Calculated properties

compound	symmetry	functional	remark	volume [Å³ per atom]
Al3Ni2	R-3m, #166	EAM (force field)	doubtful: it relaxed to a cell whose proportions differ from the given one's by over 8%	14.4
ordered Si0.5Ge0.5	Imm2, #44	PET-OMAD-S (machine-learned potential)	-	21.2